Simulation summary

Task: estimate the r2SCAN result for Zr3N2 in Immm.
Answer: rms displacement at 298 K (Zr, a) 0.055 Å, rms displacement at 298 K (Zr, b) 0.062 Å, rms displacement at 298 K (Zr, c) 0.058 Å, rms displacement at 298 K (N, a) 0.064 Å, rms displacement at 298 K (N, b) 0.064 Å and rms displacement at 298 K (N, c) 0.066 Å

Q: What does r2SCAN give for CaAlSiN3 in P21?
A: The rms displacement at 298 K (Ca, a) is 0.085 Å, the rms displacement at 298 K (Ca, b) is 0.072 Å, the rms displacement at 298 K (Ca, c) is 0.081 Å, the rms displacement at 298 K (Al, a) is 0.058 Å, the rms displacement at 298 K (Al, b) is 0.057 Å and the rms displacement at 298 K (Al, c) is 0.059 Å.

Q: What does r2SCAN+U give for delafossite AgCrO2 in R-3m?
A: The rms displacement at 298 K (Ag, c) is 0.068 Å, the rms displacement at 298 K (Ag, perpendicular to c) is 0.096 Å, the rms displacement at 298 K (Cr, c) is 0.068 Å, the rms displacement at 298 K (Cr, perpendicular to c) is 0.057 Å, the rms displacement at 298 K (O, c) is 0.072 Å and the rms displacement at 298 K (O, perpendicular to c) is 0.071 Å.

Task: estimate the r2SCAN result for BaNd2Sc2O7 in P42/mnm.
Answer: rms displacement at 298 K (O, c) 0.086 Å and rms displacement at 298 K (O, perpendicular to c) 0.084 Å

Q: What does r2SCAN give for BaGd2PdO5 in P4/mbm?
A: The rms displacement at 298 K (Ba, c) is 0.092 Å, the rms displacement at 298 K (Ba, perpendicular to c) is 0.083 Å, the rms displacement at 298 K (Gd, c) is 0.068 Å, the rms displacement at 298 K (Gd, perpendicular to c) is 0.065 Å, the rms displacement at 298 K (Pd, c) is 0.052 Å and the rms displacement at 298 K (Pd, perpendicular to c) is 0.064 Å.

Task: estimate the r2SCAN result for ordered Hf0.5Ti0.5O2 in P1.
Answer: rms displacement at 298 K (Hf, a) 0.065 Å, rms displacement at 298 K (Hf, b) 0.066 Å, rms displacement at 298 K (Hf, c) 0.065 Å, rms displacement at 298 K (Ti, a) 0.068 Å, rms displacement at 298 K (Ti, b) 0.067 Å and rms displacement at 298 K (Ti, c) 0.065 Å

Q: What does r2SCAN give for Ca2Mg5Si8O22(OH)2 in C2/m?
A: The rms displacement at 298 K (Ca, a) is 0.087 Å, the rms displacement at 298 K (Ca, b) is 0.077 Å, the rms displacement at 298 K (Ca, c) is 0.085 Å, the rms displacement at 298 K (Mg, a) is 0.076 Å, the rms displacement at 298 K (Mg, b) is 0.070 Å and the rms displacement at 298 K (Mg, c) is 0.068 Å.

Q: What does r2SCAN give for Lu3ScO6 in R-3?
A: The rms displacement at 298 K (Lu, c) is 0.063 Å, the rms displacement at 298 K (Lu, perpendicular to c) is 0.059 Å, the rms displacement at 298 K (Sc, c) is 0.065 Å, the rms displacement at 298 K (Sc, perpendicular to c) is 0.062 Å, the rms displacement at 298 K (O, c) is 0.077 Å and the rms displacement at 298 K (O, perpendicular to c) is 0.071 Å.

Q: What does r2SCAN give for Ti2Pt2InSb in I-42d?
A: The rms displacement at 298 K (Sb, c) is 0.069 Å and the rms displacement at 298 K (Sb, perpendicular to c) is 0.068 Å.

Q: What does r2SCAN+rVV10 give for VSbSe3 in Pnma?
A: The rms displacement at 298 K (Se, a) is 0.118 Å, the rms displacement at 298 K (Se, b) is 0.091 Å and the rms displacement at 298 K (Se, c) is 0.104 Å.

Q: What does r2SCAN+U give for La3MoO7 in P212121?
A: The rms displacement at 298 K (La, a) is 0.083 Å, the rms displacement at 298 K (La, b) is 0.071 Å, the rms displacement at 298 K (La, c) is 0.070 Å, the rms displacement at 298 K (Mo, a) is 0.069 Å, the rms displacement at 298 K (Mo, b) is 0.056 Å and the rms displacement at 298 K (Mo, c) is 0.060 Å.

Q: What does r2SCAN give for jeremejevite (Al6(BO3)5F3)?
A: The rms displacement at 298 K (F, c) is 0.063 Å and the rms displacement at 298 K (F, perpendicular to c) is 0.075 Å.

Q: What does r2SCAN give for PuH2CP2O6 in C2/m?
A: The rms displacement at 298 K (C, a) is 0.108 Å, the rms displacement at 298 K (C, b) is 0.076 Å, the rms displacement at 298 K (C, c) is 0.088 Å, the rms displacement at 298 K (P, a) is 0.086 Å, the rms displacement at 298 K (P, b) is 0.071 Å and the rms displacement at 298 K (P, c) is 0.076 Å.

Task: estimate the r2SCAN+rVV10 result for Mg2Cd3TeS4 in I-4m2.
Answer: rms displacement at 298 K (S, c) 0.121 Å and rms displacement at 298 K (S, perpendicular to c) 0.111 Å

Task: estimate the r2SCAN+U+rVV10 result for Tutton salt Tl2Mn(SO4)2·6H2O.
Answer: rms displacement at 298 K (Tl, a) 0.176 Å, rms displacement at 298 K (Tl, b) 0.182 Å, rms displacement at 298 K (Tl, c) 0.184 Å, rms displacement at 298 K (Mn, a) 0.149 Å, rms displacement at 298 K (Mn, b) 0.145 Å and rms displacement at 298 K (Mn, c) 0.137 Å

Q: What does r2SCAN give for Ta3W in Immm?
A: The rms displacement at 298 K (Ta, a) is 0.062 Å, the rms displacement at 298 K (Ta, b) is 0.057 Å, the rms displacement at 298 K (Ta, c) is 0.057 Å, the rms displacement at 298 K (W, a) is 0.057 Å, the rms displacement at 298 K (W, b) is 0.055 Å and the rms displacement at 298 K (W, c) is 0.054 Å.

Task: estimate the r2SCAN result for ScGe3 in Cmcm.
Answer: rms displacement at 298 K (Sc, a) 0.075 Å, rms displacement at 298 K (Sc, b) 0.077 Å, rms displacement at 298 K (Sc, c) 0.077 Å, rms displacement at 298 K (Ge, a) 0.086 Å, rms displacement at 298 K (Ge, b) 0.086 Å and rms displacement at 298 K (Ge, c) 0.083 Å

Task: estimate the r2SCAN result for AgZn2AlSe4 in I-42m.
Answer: rms displacement at 298 K (Se, c) 0.107 Å and rms displacement at 298 K (Se, perpendicular to c) 0.103 Å

Task: estimate the r2SCAN result for scottyite (BaCu2Si2O7).
Answer: rms displacement at 298 K (Si, a) 0.077 Å, rms displacement at 298 K (Si, b) 0.063 Å, rms displacement at 298 K (Si, c) 0.071 Å, rms displacement at 298 K (O, a) 0.106 Å, rms displacement at 298 K (O, b) 0.083 Å and rms displacement at 298 K (O, c) 0.094 Å

Task: estimate the r2SCAN+rVV10 result for Ba2YInTe5 in Cmc21.
Answer: rms displacement at 298 K (In, a) 0.118 Å, rms displacement at 298 K (In, b) 0.137 Å, rms displacement at 298 K (In, c) 0.126 Å, rms displacement at 298 K (Te, a) 0.111 Å, rms displacement at 298 K (Te, b) 0.118 Å and rms displacement at 298 K (Te, c) 0.119 Å

Task: estimate the r2SCAN result for MgCrO4 in C2/m.
Answer: rms displacement at 298 K (Mg, a) 0.082 Å, rms displacement at 298 K (Mg, b) 0.083 Å, rms displacement at 298 K (Mg, c) 0.080 Å, rms displacement at 298 K (Cr, a) 0.076 Å, rms displacement at 298 K (Cr, b) 0.079 Å and rms displacement at 298 K (Cr, c) 0.071 Å

Q: What does r2SCAN give for Ba3SrRe2O9 in P63/m?
A: The rms displacement at 298 K (Ba, c) is 0.102 Å, the rms displacement at 298 K (Ba, perpendicular to c) is 0.093 Å, the rms displacement at 298 K (Sr, c) is 0.066 Å, the rms displacement at 298 K (Sr, perpendicular to c) is 0.073 Å, the rms displacement at 298 K (Re, c) is 0.067 Å and the rms displacement at 298 K (Re, perpendicular to c) is 0.063 Å.

Task: estimate the r2SCAN result for Gd4B4O11F2 in C2/c.
Answer: rms displacement at 298 K (O, a) 0.085 Å, rms displacement at 298 K (O, b) 0.073 Å, rms displacement at 298 K (O, c) 0.073 Å, rms displacement at 298 K (F, a) 0.082 Å, rms displacement at 298 K (F, b) 0.101 Å and rms displacement at 298 K (F, c) 0.125 Å

Q: What does r2SCAN give for Ba3PtAl10O20 in C2/m?
A: The rms displacement at 298 K (Al, a) is 0.067 Å, the rms displacement at 298 K (Al, b) is 0.064 Å, the rms displacement at 298 K (Al, c) is 0.062 Å, the rms displacement at 298 K (O, a) is 0.085 Å, the rms displacement at 298 K (O, b) is 0.080 Å and the rms displacement at 298 K (O, c) is 0.082 Å.